Simulation summary

MoS3TeW (P3m1); PBE+D3(BJ); lattice constant a: 3.230 Å; lattice constant c: 25.06 Å
ThCr2Si2-type As2LaPd2, (100) slab, d_slab = 6.5 Å; WC (remark: doubtful: it includes the strain energy of another functional's geometry); surface energy: 1.3 J/m²